Calculated properties

WTiTa in Imma / SCAN / electronic density of states near the Fermi level (within about 0.2 eV): 0.949 states/eV per atom
Ge₂BiSbTe₅ in Cm / r2SCAN / enthalpy of formation: -0.07 eV/atom